Calculated properties

| Formula | Symmetry | Case | Theory | Remark | Surface energy [J/m²] |
|---|---|---|---|---|---|
| monoclinic Al$_{2}$Ag$_{2}$Te$_{3}$Se(11$\bar{1}$) surface | C2 | - | r2SCAN+rVV10 | - | 0.44 |
| monoclinic Ga$_{2}$PdS$_{4}$(20$\bar{1}$) surface | P2/c | - | DFT (r2SCAN) | perhaps lowered by a distortion | 0.01 |
| Ca3SbN | P63/mmc | (11-20) surface | DFT (r2SCAN) | - | 0.94 |
| orthorhombic Pt$_{2}$Nb(051) surface | Immm | - | DFT (r2SCAN) | - | 2.42 |